Simulation summary

We ran r²SCAN on La2ZnSnS5 [Cmc21] and found that its normalized first moment of the occupied Sn 5s projected density of states about the VBM is -5.15 eV, its Sn 5p orbital occupancy per atom is 1.6, its S 3p orbital occupancy per atom is 4.7 and its normalized first moment of the occupied S 3p projected density of states about the VBM is -3.05 eV. We ran r2SCAN+rVV10 on Cs3AsCl6 [P2_1/c, #14] and found that its normalized first moment of the occupied Cl 3p projected density of states about the VBM is -1.78 eV. When HfTeSe [C2/m, #12] is calculated with r2SCAN+rVV10, the normalized first moment of the occupied Se 4p projected density of states about the VBM is -3.52 eV. We ran r2SCAN+U on PuCuRbCl5 [C2/c, #15] and found that its normalized first moment of the occupied Pu 5f projected density of states about the VBM is -1.33 eV, its Cl 3p orbital occupancy per atom is 5.5 and its normalized first moment of the occupied Cl 3p projected density of states about the VBM is -3.78 eV. We ran r2SCAN+rVV10 on K2Au2ThTe4 [C2/m] and found that its normalized first moment of the occupied Th 5f projected density of states about the VBM is -1.69 eV, its Te 5s orbital occupancy per atom is 1.8, its normalized first moment of the occupied Te 5s projected density of states about the VBM is -11.19 eV, its Te 5p orbital occupancy per atom is 4.7 and its normalized first moment of the occupied Te 5p projected density of states about the VBM is -2.58 eV. We ran r2SCAN+rVV10 on Tl3HBr4 [Pmn2_1, #31] and found that its normalized first moment of the occupied Br 4p projected density of states about the VBM is -1.87 eV. We ran r2SCAN+rVV10 on AcBrCl2 [Pm] and found that its normalized first moment of the occupied Cl 3p projected density of states about the VBM is -1.65 eV. When MnLi2GeSe4 [Pmn2_1, #31] is calculated with r²SCAN, the normalized first moment of the occupied Se 4p projected density of states about the VBM is -1.96 eV. When ReTl2Br6 [Fm-3m, #225] is calculated with r2SCAN+rVV10, the normalized first moment of the occupied Br 4p projected density of states about the VBM is -2.41 eV. We ran r²SCAN on Mn3Gd2Sb4S12 [P-1, #2] and found that its normalized first moment of the occupied Sb 5s projected density of states about the VBM is -8.47 eV, its Sb 5p orbital occupancy per atom is 2.3, its S 3p orbital occupancy per atom is 4.8 and its normalized first moment of the occupied S 3p projected density of states about the VBM is -3.12 eV. We ran r2SCAN+U+rVV10 on K3PbMn2Cl9 [P-3m1] and found that its normalized first moment of the occupied Mn 3d projected density of states about the VBM is -2.84 eV, its Cl 3p orbital occupancy per atom is 5.7 and its normalized first moment of the occupied Cl 3p projected density of states about the VBM is -2.24 eV. When BiAg5Te4 [Pmmn, #59] is calculated with r2SCAN+rVV10, the normalized first moment of the occupied Te 5s projected density of states about the VBM is -11.49 eV, the Te 5p orbital occupancy per atom is 4.6 and the normalized first moment of the occupied Te 5p projected density of states about the VBM is -3.00 eV. When ThAuLiTe3 [Cmcm, #63] is calculated with r2SCAN+rVV10, the normalized first moment of the occupied Te 5s projected density of states about the VBM is -11.10 eV, the Te 5p orbital occupancy per atom is 4.5 and the normalized first moment of the occupied Te 5p projected density of states about the VBM is -2.53 eV. When NpRb2I6 [R-3, #148] is calculated with r2SCAN+rVV10, the normalized first moment of the occupied I 5p projected density of states about the VBM is -1.25 eV. We ran r²SCAN on copper germanium sulfide [Fdd2, #43] and found that its normalized first moment of the occupied S 3p projected density of states about the VBM is -4.69 eV. When CsNaNpI6 [P-31c] is calculated with r2SCAN+U, the normalized first moment of the occupied I 5p projected density of states about the VBM is -0.88 eV. When VTl2I4Br2 [C2/m, #12] is calculated with r2SCAN+U+rVV10, the normalized first moment of the occupied I 5p projected density of states about the VBM is -1.51 eV, the Br 4p orbital occupancy per atom is 5.3 and the normalized first moment of the occupied Br 4p projected density of states about the VBM is -2.51 eV. When Al4CdSb4S [R3m, #160] is calculated with r2SCAN+rVV10, the normalized first moment of the occupied Sb 5p projected density of states about the VBM is -2.50 eV, the S 3p orbital occupancy per atom is 5.0 and the normalized first moment of the occupied S 3p projected density of states about the VBM is -3.72 eV. When defect chalcopyrite mercury gallium telluride is calculated with r2SCAN+rVV10, the normalized first moment of the occupied Te 5s projected density of states about the VBM is -10.93 eV, the Te 5p orbital occupancy per atom is 4.4 and the normalized first moment of the occupied Te 5p projected density of states about the VBM is -2.37 eV. When PuH2I3 [P-1, #2] is calculated with r2SCAN+rVV10, the normalized first moment of the occupied I 5p projected density of states about the VBM is -2.03 eV. We ran r²SCAN on U3Cu2Se7 [P6_3, #173] and found that its normalized first moment of the occupied Se 4p projected density of states about the VBM is -3.10 eV. We ran r2SCAN+rVV10 on CuAcCl4 [I4_1/a, #88] and found that its normalized first moment of the occupied Cl 3p projected density of states about the VBM is -4.09 eV. We ran r²SCAN on IrInSe3 [C2/m, #12] and found that its normalized first moment of the occupied Se 4p projected density of states about the VBM is -3.64 eV. We ran r2SCAN+rVV10 on PuLiKSe3 [Cmcm, #63] and found that its normalized first moment of the occupied Se 4p projected density of states about the VBM is -1.70 eV. We ran r2SCAN+rVV10 on PaCs2IBr5 [I4mm, #107] and found that its normalized first moment of the occupied I 5p projected density of states about the VBM is -2.72 eV, its Br 4p orbital occupancy per atom is 5.4 and its normalized first moment of the occupied Br 4p projected density of states about the VBM is -3.49 eV. When Al2CuTe3I [Cm, #8] is calculated with r2SCAN+rVV10, the normalized first moment of the occupied Te 5p projected density of states about the VBM is -3.15 eV, the I 5p orbital occupancy per atom is 5.3 and the normalized first moment of the occupied I 5p projected density of states about the VBM is -3.34 eV. When ZrCu2TeS2 [C2/m, #12] is calculated with r²SCAN, the normalized first moment of the occupied Te 5p projected density of states about the VBM is -3.65 eV, the S 3p orbital occupancy per atom is 4.7 and the normalized first moment of the occupied S 3p projected density of states about the VBM is -4.23 eV. We ran r2SCAN+rVV10 on Ga2Cu2Te3S [C2, #5] and found that its normalized first moment of the occupied Te 5s projected density of states about the VBM is -11.81 eV, its Te 5p orbital occupancy per atom is 4.4, its normalized first moment of the occupied Te 5p projected density of states about the VBM is -3.35 eV, its S 3p orbital occupancy per atom is 4.7 and its normalized first moment of the occupied S 3p projected density of states about the VBM is -4.63 eV. We ran r2SCAN+rVV10 on MnBiBa2S5 [Cmc2_1, #36] and found that its normalized first moment of the occupied Mn 3d projected density of states about the VBM is -2.71 eV, its S 3p orbital occupancy per atom is 5.0 and its normalized first moment of the occupied S 3p projected density of states about the VBM is -2.07 eV. We ran r2SCAN+rVV10 on ordered TlI0.8Br0.2 [Immm, #71] and found that its normalized first moment of the occupied Br 4p projected density of states about the VBM is -2.17 eV. When UCr2Ba4S9 [P321, #150] is calculated with r2SCAN+rVV10, the normalized first moment of the occupied U 5f projected density of states about the VBM is -0.88 eV, the S 3p orbital occupancy per atom is 5.0 and the normalized first moment of the occupied S 3p projected density of states about the VBM is -2.81 eV. We ran r2SCAN+rVV10 on SnBaTe2 [P4/mmm, #123] and found that its normalized first moment of the occupied Te 5s projected density of states about the VBM is -10.21 eV, its Te 5p orbital occupancy per atom is 4.9 and its normalized first moment of the occupied Te 5p projected density of states about the VBM is -1.67 eV.